Computed values

We ran LAK with a full core hole on r2SCAN geometries on an O atom (neighbours Ga at 1.88 Å (which has 4 O), Zn at 1.96 Å (4 O), In at 2.40 Å (6 O), In at 2.41 Å (6 O)) in amorphous InGaZnO₄ with a low mass density of 5.53 g cm⁻³ (defect-free, quenched sample 3, 1 eV broadening, energy scale calibrated to ZnO's measured peak) (remark: such values missed their lab check; a learned potential made the glass) and found that its onset of the O K-edge absorption (where the cross-section reaches 0.25 Mb) is 531.75 eV, its centroid of the O K-edge absorption (over 528 to 548 eV) is 538.28 eV, its peak energy of the O K-edge absorption (1st of 2 peaks) is 533.3 eV and its peak energy of the O K-edge absorption (2nd of 2 peaks) is 537.0 eV.